Calculated properties

rock-salt magnesium monoxide, Zr_{Mg}, lowest formation energy configuration for each q by r2SCAN meta-GGA (remark: the supercell may bias an open shell's anisotropy; not checked against measurements) → lowest diagonal component of the elastic dipole tensor in its principal axes, for charge state +1 and a Fermi level at the valence band edge (positive if it swells the crystal) 8.1 eV, P2 (principal elastic dipole components ordered P1 ≤ P2 ≤ P3, positive = expansive), q = +1, EF = E_VBM 11.2 eV, P1 in the +1 charge state for EF = Ev (elastic dipole principal values ordered P1 ≥ P2 ≥ P3, positive for dilatation of the crystal) 11.2 eV
bare Pt(111), tetrakis(dimethylamido)hafnium adsorbed on a full inhibitor layer of 3-hexyne (bound by hexyne → C6H9* + ½ H2; 3.0 per nm²), less one molecule per cell,, 1.67 nm² cell by r²SCAN+rVV10 (remark: not checked against measurements) → adsorption energy of the intact molecule, negative when bound -1.14 eV
N substituting for O at the 180° domain wall on (010) in ferroelectric orthorhombic (Pca2_1) HfO2, with the tetragonal pattern reversed and the polar layers in register, which is locally Pbca, at +1% biaxial strain across the polar axis, charge -1, defect at (0.25, 0.25, 0.25) of the non-polar parent's cell, 4-fold O site, one defect per 53 Å² of wall by r²SCAN on r²SCAN+rVV10 geometries (remark: not checked against measurements; uncorrected for its images' field, which can attract the wall) → E_bind (defect–wall, positive when attractive) 0.029 eV, abs(ΔE) between the two domains 0.000 eV
amorphous In-Ga-Zn-O (In:Ga:Zn = 1:1:4), O atom (bonded to 2 In and 2 Zn; 3.37 Å from the defect) at an O vacancy (charge 0; the missing O was bonded to 1 In and 3 Zn; nearest metals Zn at 1.5 Å, Zn at 1.7 Å, In at 1.9 Å, Zn at 2.5 Å and Zn at 3.6 Å) by LAK on r²SCAN geometries (remark: such values missed their lab check; a learned potential made the glass) → C_Q(¹⁷O) 1.68 MHz
antipolar orthorhombic (Pbca) HfO2 with Al on 6.25% of the cation sites and compensating vacancies on 1.56% of the O sites, stress-free, one quasi-random Hf30Al2O63 cell by HSE06 on r²SCAN+rVV10 geometries (remark: not checked against measurements) → offset of the highest occupied level from that of the polar Pca2_1 phase, aligned at the anions 0.09 eV, lowest unoccupied level relative to that of the polar Pca21 phase, aligned at the anions 0.01 eV
the aqueous cleavage of the Si-C bond of Si(OH)3-C≡CH (a cluster model of a low-k film, as made or after a plasma) by acid hydrolysis with H3O⁺, 3 further explicit waters, etchant at 1 mol/L, an alternative to the lowest path found, associative path by LC-ωPBE-D3(BJ)/SMD//B3LYP-D4 (remark: this method missed its lab check; probably too high, as the hydronium must stay beside the bond) → largest free energy barrier at 25 °C measured from the reactants or any preceding minimum 157.9 kJ mol⁻¹
gas-phase abstraction pathway from TiBr4 + CH3 to TiBr3 + CH3Br by ωB97X-D3(BJ) → activation entropy at 298 K and 1 bar relative to the separated reactants on the doublet surface -104.7 J/(mol K), zero-point energy correction to the activation enthalpy from separated reactants (doublet pathway) 8.8 kJ mol⁻¹
quartz (silicon(IV) oxide) (space group P3_221, #154), V_{Si}–F_{O}, charge -1, C1 symmetry, local vibrational mode: the highest of 2, mainly a stretch of O-O, in a phonon gap by RPBE at r²SCAN's lattice (remark: its lab check passed, but had no case like this) → harmonic wavenumber ν̃ 941 cm-1
splitting of cyclo[CH(SiH2)CHCHCHCH] into cyclo[CH(SiH)CHCHCHCH] and atomic hydrogen on silicon-terminated IrSi(011) (all species adsorbed, axes b < a < c) by harmonic transition-state theory on optB88-vdW//rev-vdW-DF2 (remark: the same calculation in rev-vdW-DF2 missed its lab check on barriers) → log10 k_fwd (s⁻¹) at 200 °C 11.4, log10 k_fwd (s⁻¹) at 300 °C 11.8, log10 k_fwd (s⁻¹) at 400 °C 12.0, log10 kb (s⁻¹ per site, unit coverages) at 300 °C 11.4
diamond cubic elemental silicon, N_{Si}–Ge_{Si}, charge 0, spin 1/2, about C3v symmetry, nucleus: Si with 4 Si at 2.35 Å, 3.77 Å from the atom with the most spin, mean of 3 alike by HSE06 hybrid DFT (remark: sensitive to the k-mesh) → spin-up minus spin-down electron count in the atom's Voronoi cell 0.035 electrons, s contribution to the site's PAW-sphere spin magnetisation 0.003 electrons, atomic p spin population ρp (PAW sphere) 0.010 electrons, Nd↑ − Nd↓ in the atom's PAW sphere 0.002 electrons
vacant O site near the boundary between non-crystalline Al2O3 and non-crystalline In3GaZn2O8, at a depth of 6.8 Å in amorphous In3GaZn2O8 from interface 1, with 1 Ga, 1 In and 2 Zn nearest neighbors by HSE06 hybrid DFT (remark: one site in one model; shallow levels aren't counted; includes a wider rearrangement of the stack; a lower structure may be missing) → stable charge state q for any EF in the a-In3GaZn2O8 gap 2 e
adsorbate-free Ir(111), Mo atom (in C4MoO4; bonded to 4 C, and to 3 Ir of the surface) of reacted Mo(CO)6 (split into C4MoO4 (on Ir) and 2 × CO (on Ir)), 0.98 nm⁻² coverage by RPBE ΔSCF on r²SCAN+rVV10 geometries (remark: not checked against measurements; other products may be lower; less sure for a transition metal in a compound) → Mo 3d5/2 core-level shift vs. Mo bonded to 6 C in gaseous molybdenum hexacarbonyl (adsorbate-free surface work function added) -1.82 eV
gas-phase reaction Al(CH3CH(CH2)CH3)2(hfac) → Al(CF2C(O)CHC(CF3)O)(CH3CH(CH2)CH3) + CH3CH(CH2F)CH3, hfac: hexafluoroacetylacetonate by r²SCAN-D4//PBE0-D3(BJ) (remark: not checked against measurements) → 298 K enthalpy of reaction 117.7 kJ mol⁻¹
Si–Sr pair (neutral atoms, isolated), lowest state found, E(AB) − E(A) − E(B) by scalar-relativistic PBE0 (remark: not checked against measurements) → interatomic potential energy U(r) at r = 1.8 Å 4.766 eV, interatomic potential energy U(r) at r = 2 Å 2.106 eV, interatomic potential energy U(r) at r = 2.2 Å 0.497 eV, interatomic potential energy U(r) at r = 2.4 Å -0.639 eV, interatomic potential energy U(r) at r = 2.6 Å -1.354 eV
gaseous Fe(iPr-amd), name: (N,N'-diisopropylacetamidinato)iron by r²SCAN-D4//ωB97X-D3(BJ) (remark: not checked against measurements) → negative-ion vertical detachment energy 0.69 eV
Ba-alloyed SrTiO3 perovskite with 3 Ba on the Sr sublattice per 4 formula units, lowest arrangement found, (001) film at +2% biaxial strain, space group Pmm2, pseudocubic axes a ≤ b by DFT (PBEsol) (remark: not checked against measurements; for one orientation of the dopants; the cell is polar, so this may be a frozen ferroelectric's response; omits the quantum motion that keeps real SrTiO3 non-polar; includes local shifts around the defects) → polarization P from ionic displacements and formal charges 28.4 μC/cm2
the gas-phase dissociative ionization e⁻ + Zn(MeCp)2 → Zn(MeCp) + MeCp⁺ + 2 e⁻ by r²SCAN-D4//ωB97X-D3(BJ) (remark: not checked against measurements; a ground state's spin is unsure) → thermodynamic threshold energy at 0 K 10.19 eV
coherent epitaxial V film on Mo(110), 2 ML by r²SCAN+rVV10 → work function (WF) 3.76 eV, shortest distance between the first layer and substrate Mo atoms 2.64 Å, QTAIM (Bader) charge per atom of the first layer 0.32 e, absolute Hirshfeld spin moment per atom of the top layer 1.86 μB, top-layer εd relative to EF 0.67 eV
clean tungsten (110) surface, reaction Ta(NMe2)5 → Ta(NMe2)4* + NMe2* (Ta(NMe2)5 = pentakis(dimethylamido)tantalum), surface cell area 1.13 nm² by rev-vdW-DF2//r²SCAN+rVV10 (remark: r2SCAN+rVV10 missed its lab check on barriers) → transition-state energy relative to the separated reactants -2.04 eV
polar orthorhombic (Pca21) HfO2 with Al on 12.5% of the cation sites and Ta on 12.5% of the cation sites, fully relaxed Hf24Al4Ta4O64 supercell, one special quasi-random structure by r²SCAN+rVV10 → density ρ 9.767 g/cc, effective frequency of the polar phonons 293 cm-1
the gas-phase dissociative electron attachment e⁻ + IrCl(NH2) → IrCl⁻ + NH2 by CCSD(T)//ωB97X-D3(BJ) (remark: not checked against measurements; a ground state's spin is unsure; spin-contaminated) → thermodynamic threshold energy at 0 K 1.56 eV
N vacancy near the interface of SiO2 on the polar faces of GaN, GaN side of interface 2, the N-face (000-1) of GaN facing SiO2, 5.9 Å in, 4 Ga neighbours by HISS (remark: one site in one model; the same calculation in HSE06 missed its lab check) → +1/0 CTL relative to the GaN VBM 3.53 eV, 0/-1 CTL relative to the GaN VBM 3.60 eV
Zr-alloyed CaTiO3 perovskite with 6 Zr on the Ti sublattice per 8 formula units, one special quasirandom structure, stress-free by DFT-LDA (remark: not checked against measurements) → energy of formation from the perovskites, 0.25 CaTiO3 + 0.75 CaZrO3 60.9 meV per formula unit
layered hexagonal (held flat) AlN with Sc on 41.7% of the cation sites, clamped to the wurtzite phase's (0001) plane at 0% biaxial strain, one quasi-random Al28Sc20N48 cell by DFT (PBEsol) (remark: not checked against measurements) → total energy relative to the wurtzite-structure film 121.9 meV per formula unit